| compound | symmetry | system | functional | remark | formation energy from the elements [eV atom⁻¹] |
|---|---|---|---|---|---|
| Zr3Ta3In2 | I4mm | - | MACE-MPA-0 (machine-learned potential) | - | -0.08 |
| CsMnO₆Os | #162 | - | DFT (r2SCAN) | - | -1.36 |
| Co₆NbTi | #225 | - | DFT (r2SCAN) | - | -0.05 |
| FeTl₃ | #136 | - | AM05 | doubtful: it includes the strain energy of another functional's geometry | 0.29 |
| Ge2PbC2 | C2/m | - | SOGGA | doubtful: it includes the strain energy of another functional's geometry | 0.66 |
| Sc3HfAg4 | I4/mmm | I4/mmm order with 42% unlike pairs | AM05 | doubtful: it includes the strain energy of another functional's geometry | -0.18 |
| CdLi₂O₄Pb | #74 | Imma-type order, 62% pairs of dissimilar atoms | DFT (r2SCAN) | - | -1.40 |
| Al3B2As4Sb | Cm | - | DFT-PBEsol | - | -0.08 |